DFT results

compound & symmetry & case & method & result \\
\hline
B20 CrGe & - & at 3 GPa & PBEsol+DMFT & long-time d-shell moment in the paramagnet (maximum over sites) 0.840 μB; largest instantaneous d-shell magnetic moment 2.159 μB; quasiparticle mass enhancement factor m*/m$_b$ 1.881 \\
OsMn2Al3 & P4/mmm & - & PBEsol+DMFT & long-time d-shell moment in the paramagnet (maximum over sites) 2.274 μB; largest instantaneous d-shell magnetic moment 2.750 μB \\
RhSn & Pnma & -1.2% biaxial strain in the (100) plane & PBEsol+DMFT & long-time d-shell moment in the paramagnet (maximum over sites) 0.026 μB; largest instantaneous d-shell magnetic moment 1.131 μB; quasiparticle mass enhancement factor m*/m$_b$ 1.067 \\
L12 Ru$_3$Nb & Pm-3m, no. 221 & -2.4% uniaxial strain along [110] & PBEsol+DMFT & long-time d-shell moment in the paramagnet (maximum over sites) 0.155 μB; largest instantaneous d-shell magnetic moment 1.703 μB; quasiparticle mass enhancement factor m*/m$_b$ 1.206 \\